Computed values

Crystal, System, Method, Remark, Most stable defect charge state with the Fermi energy at the amorphous InGaZnO4 valence-band edge [e], "Equilibrium defect charge in the n-type limit, EF = EC of amorphous InGaZnO4 [e]"
V_Ga near the a-SiO2/a-InGaZnO4 interface, "depth in a-InGaZnO4 = 2.6 Å, relative to interface 1", DFT-r2SCAN, one site in one model; shallow levels aren't counted; the defect moves or rebonds away from this site; includes a wider rearrangement of the stack, 2, -3